optB88-vdW on rev-vdW-DF2 geometries gives an ordered monolayer of the phosphonic acid C11H25O4P (R-PO(OH)2 → RPO3H* + ½ H2, R = 11-hydroxyundecyl) on Co(0001) (clean surface) (3.17 molecules/nm², 1 per cell) (remark: this kind of calculation missed its lab check; such changes were mostly too negative; noisy by about 0.05 eV) a work function shift relative to the uncoated surface of -0.51 eV. rev-vdW-DF2 gives an ordered monolayer of the carboxylic acid C9H18O2 (R-COOH → RCOO* + H*, R = octyl, H* on a surface anion) on uncoated Cu2O(111) substrate (4.84 molecules/nm², 3 per cell) (remark: this kind of calculation missed its lab check; such changes were mostly too negative; a non-stoichiometric surface may be more stable; not every molecule is bonded to the surface; protons moved, so the layer isn't quite the equation's product; includes a rearrangement of the surface) a WF shift vs. uncoated substrate (flat-band vacuum-level step) of -1.54 eV. BEEF-vdW on rev-vdW-DF2 geometries predicts that an ordered monolayer of the sulfonic acid C10H5F17O3S (R-SO3H → RSO3* + ½ H2, R = 1H,1H,2H,2H-perfluorodecyl) on W(110) (clean surface) (2.36 molecules/nm², 1 per cell) (remark: this kind of calculation missed its lab check; such changes were mostly too negative) has a work function shift relative to the uncoated surface of -1.64 eV. BEEF-vdW on rev-vdW-DF2 geometries gives an ordered monolayer of the carboxylic acid C5H10O2 (R-COOH → RCOO* + ½ H2, R = butyl) on Cu(111) (clean surface) (5.21 molecules/nm², 2 per cell) (remark: this kind of calculation missed its lab check; such changes were mostly too negative) a work function shift relative to the uncoated surface of -0.87 eV. BEEF-vdW on rev-vdW-DF2 geometries gives an ordered monolayer of the carboxylic acid C7H6O2 (R-COOH → RCOO* + ½ H2, R = phenyl) on uncoated TiN(100) substrate (3.2 molecules/nm², 2 per cell) (remark: this kind of calculation missed its lab check; such changes were mostly too negative) a work function shift relative to the uncoated surface of 0.00 eV. rev-vdW-DF2 gives an ordered monolayer of the phosphonic acid C12H11O3P (R-PO(OH)2 → RPO3H* + H*, R = biphenyl-4-yl, H* on a surface anion) on bare monoclinic HfO2(-111) substrate (2.29 molecules/nm², 1 per cell) (remark: this kind of calculation missed its lab check; such changes were mostly too negative) a WF shift vs. uncoated substrate (flat-band vacuum-level step) of -0.99 eV. BEEF-vdW on rev-vdW-DF2 geometries predicts that an ordered monolayer of the thiol C6H5F9S (R-SH → RS* + H*, R = 1H,1H,2H,2H-perfluorohexyl, H* on a surface anion) on bare α-Al2O3(0001) (2.56 molecules per nm², 1 per cell) (remark: this kind of calculation missed its lab check; such changes were mostly too negative) has a WF shift vs. uncoated substrate (flat-band vacuum-level step) of 0.21 eV. rev-vdW-DF2 predicts that an ordered monolayer of the phosphonic acid C2H7O3P (R-PO(OH)2 → RPO3H* + H*, R = ethyl, H* on a surface anion) on bare monoclinic WO3(001) substrate (3.69 molecules/nm², 2 per cell) (remark: this kind of calculation missed its lab check; such changes were mostly too negative; protons moved, so the layer isn't quite the equation's product) has a WF shift vs. uncoated substrate (flat-band vacuum-level step) of -1.81 eV. rev-vdW-DF2 predicts that an ordered monolayer of the thiol C10H5F17S (R-SH → RS* + H*, R = 1H,1H,2H,2H-perfluorodecyl, H* on a surface anion) on pristine anatase TiO2(101) (2.07 molecules/nm², 2 per cell) (remark: this kind of calculation missed its lab check; such changes were mostly too negative; protons moved, so the layer isn't quite the equation's product) has a WF shift vs. uncoated substrate (flat-band vacuum-level step) of -0.26 eV. r²SCAN+rVV10 on rev-vdW-DF2 geometries predicts that an ordered monolayer of the thiol C11H24OS (R-SH → RS* + ½ H2, R = 11-hydroxyundecyl) on Mo(110) (clean surface) (4.77 molecules/nm², 1 per cell) (remark: this kind of calculation missed its lab check; such changes were mostly too negative) has a work function shift relative to the uncoated surface of -2.84 eV. optB88-vdW on rev-vdW-DF2 geometries gives an ordered monolayer of the phosphonic acid C8H19O3P (R-PO(OH)2 → RPO3* + H2, R = octyl) on bare Ru(0001) (3.17 molecules per nm², 1 per cell) (remark: this kind of calculation missed its lab check; such changes were mostly too negative; noisy by about 0.05 eV) a work function shift relative to the uncoated surface of -0.92 eV. rev-vdW-DF2 gives an ordered monolayer of the aminosilane C14H16F17NSi (O-H* + R-SiMe2(NMe2) → O-SiMe2R* + HNMe2, R = 1H,1H,2H,2H-perfluorodecyl) on α-cristobalite SiO2(101) with 4.9 single silanols per nm² (2.45 molecules per nm², 2 per cell) (remark: this kind of calculation missed its lab check; such changes were mostly too negative) a WF shift vs. uncoated substrate (flat-band vacuum-level step) of -0.08 eV.